Simulation summary

Task: estimate the DFT (r2SCAN) result for W substituting for Zr (WZr) in Zr2InN MAX phase (site fraction 1/16).
Answer: density of states within about 0.4 eV of the Fermi level 0.404 states/eV per atom